An In atom (neighbours O at 2.07, 2.07, 2.12, 2.20 and 2.26 Å; nearest metal Zn at 2.78 Å; 2.59 Å from the defect) at an O vacancy (charge +1; the missing O was bonded to 2 In, 1 Ga and 1 Zn; nearest metals Ga at 2.1 Å, In at 2.1 Å, Zn at 2.6 Å, In at 2.6 Å and Zn at 3.5 Å) in low-density a-InGaZnO<sub>4</sub> (ρ = 4.75 g/cm³) was studied in LAK on r2SCAN geometries (remark: a learned potential made the glass; this form is never the stable one in HSE06), where its s-orbital spin population in the atom's PAW sphere equals 0.003 electrons, its p-projected spin density integrated over the atomic PAW sphere equals 0.000 electrons and its spin-up minus spin-down d occupation in the atom's PAW sphere equals 0.001 electrons.